Calculated properties

crystal & functional & remark & result \\
\hline
KBr(100) (Fm$\bar{3}$m)/Mg$_3$NF$_3$(100) (Pm$\bar{3}$m) stack & r2SCAN+rVV10 with HSE06 band edges & - & VBM of KBr relative to Mg$_3$NF$_3$ -1.06 eV; CBM of KBr relative to Mg$_3$NF$_3$ -1.02 eV \\
Gd$_3$NbO$_7$(010) (Cmcm)/ZrO$_2$(001) (P4$_2$/nmc) stack & r2SCAN+rVV10 with HSE06 band edges & 4f levels left out & VBM of Gd$_3$NbO$_7$ relative to ZrO$_2$ 2.35 eV; CBM of Gd$_3$NbO$_7$ relative to ZrO$_2$ 0.913 eV \\
PtS$_2$(0001) (P$\bar{3}$m1)/CdTe(111)B (F$\bar{4}$3m) stack & r2SCAN+rVV10 with HSE06 band edges & - & VBM of PtS$_2$ relative to CdTe -0.852 eV; CBM of PtS$_2$ relative to CdTe -0.944 eV \\
MoSe$_2$(0001) (P6$_3$/mmc)/BaWO$_4$(001) (I4$_1$/a) stack & r2SCAN+rVV10 with HSE06 band edges & - & VBM of MoSe$_2$ relative to BaWO$_4$ 2.68 eV; CBM of MoSe$_2$ relative to BaWO$_4$ -2.14 eV \\
CaGa$_4$O$_7$(110) (C2/c)/RbLaO$_2$(10$\bar{1}$4) (R$\bar{3}$m) stack & r2SCAN+rVV10 with HSE06 band edges & - & VBM of CaGa$_4$O$_7$ relative to RbLaO$_2$ -1.18 eV; CBM of CaGa$_4$O$_7$ relative to RbLaO$_2$ -1.44 eV \\
LaOS(201) (Cmce)/GeTe(11$\bar{2}$0) (R3m) stack & r2SCAN+rVV10 with HSE06 band edges & - & VBM of LaOS relative to GeTe -1.36 eV; CBM of LaOS relative to GeTe 0.452 eV \\
Fm-3m MgO(100) on F-43m LiZnN(100) & r2SCAN+rVV10 with HSE06 band edges & - & VBM of MgO relative to LiZnN -2.36 eV; CBM of MgO relative to LiZnN 2.43 eV \\
TiS$_3$(101) (P2$_1$/m)/In$_2$O$_3$(100) (Ia$\bar{3}$) stack, fit 2 & r2SCAN+rVV10 with HSE06 band edges & - & VBM of TiS$_3$ relative to In$_2$O$_3$ 2.14 eV; CBM of TiS$_3$ relative to In$_2$O$_3$ 0.626 eV \\